crystal	symmetry	system	method	surface energy [J/m²]	experiment
LaIr2 (100)	Fd-3m, #227	outermost layer half a layer of La, subsurface 2 Ir	DFT-r2SCAN	1.77	-
orthorhombic vanadium(III) orthophosphate (001)	Cmcm, #63	outermost layer half a layer of V, subsurface O	r²SCAN+U	1.14	-
cubic zirconium(IV) oxide (111)	Fm-3m, #225	outermost layer O, subsurface Zr	DFT-r2SCAN	1.06	ZrO2 (monoclinic, P21/c): mean surface energy = 1.9 J/m² (surface enthalpy, derived from calorimetric data)
RbSO2F	P21/m	(10-1) surface, ending in S over 2 O	DFT-r2SCAN	0.15	-